First-principles data

* bare molybdenum(110), reaction ZnEt2 → C4H9Zn* + H* (by C-H scission; ZnEt2 = diethylzinc) at a full inhibitor layer of butanethiol (bound by BuSH → C4H9S* + ½ H2; 5.9 per nm²), A = 1.54 nm² per cell: r2SCAN+rVV10 (remark: not checked against measurements; other bonds change too; the inhibitors move aside, over an unknown barrier) ΔEr for forming the adsorbed products from the non-interacting reactants 0.13 eV
* amorphous SiO2 with 4.1 OH per nm², HfCl4 adsorbed on a full inhibitor layer of benzoic acid (bound by PhCOOH + OH* → C7H5O2* + H2O; 3.4 per nm²), 1.45 nm² cell: optB88-vdW//r2SCAN+rVV10 (remark: not checked against measurements; one patch of a glass that a learned potential made; the slab has a lower form) adsorption energy of the intact molecule, negative when bound -1.05 eV
* bare copper(111), reaction [C2H2N3]* + Ru(EtCp)2 → EtCp* + [C2H2N3]Ru(EtCp)* (Ru(EtCp)2 = bis(ethylcyclopentadienyl)ruthenium) at a full inhibitor layer of 1,2,4-triazole (bound by triazole → C2H2N3* + ½ H2; 5.4 per nm²), at a gas pressure of 10 Pa, in a 1.48 nm² simulation cell: transition-state theory on r2SCAN+rVV10 (remark: not checked against measurements; from a constrained structure, not a true saddle; its electronic state is in doubt; with estimated vibrations) log10 of the frequency factor for reaction of the adsorbed molecule in s⁻¹ at 250 °C 13.9, log10 of the first-order rate constant for reaction of the adsorbed species, in s⁻¹, at 250 °C -26.0
* bare W(110), reaction AlCl3 → AlCl3* (between the inhibitors) at a full inhibitor layer of butanethiol (bound by BuSH → C4H9S* + ½ H2; 6.1 per nm²), less one molecule per cell,, 1.48 nm² cell, gas at 10 Pa: transition-state theory on r2SCAN+rVV10 (remark: not checked against measurements; from a constrained structure, not a true saddle; the inhibitors move aside, over an unknown barrier; the reference layer relaxed to a lower form; the top may be a constrained point on the way into the layer; with estimated vibrations) log10 of the frequency factor for reaction of the adsorbed molecule in s⁻¹ at 250 °C 12.1, log10 of the first-order rate constant for reaction of the adsorbed species, in s⁻¹, at 250 °C 3.5